crystal & case & theory & remark & ⁷¹Ga quadrupolar coupling constant C_Q [MHz] \\
\hline
a-In-Ga-O (cation ratio In:Ga = 1:5) & Ga atom (bonded to 5 O; 2.87 Å from the defect) at interstitial H (charge +1; as a hydroxyl; nearest metals Ga at 2.4 Å, In at 2.6 Å, Ga at 2.7 Å, Ga at 2.9 Å and Ga at 3.0 Å) & HSE06 on r²SCAN geometries & such values missed their lab check; a learned potential made the glass & 17.5 \\